Computed values

Bi<sub>2</sub>Se<sub>3</sub> (dibismuth triselenide), isolated sheet
functional: PBEsol
formation energy: -0.36 eV per atom

PtIrCu<sub>2</sub> in R3m
functional: optB88-vdW
formation energy: 0.04 eV per atom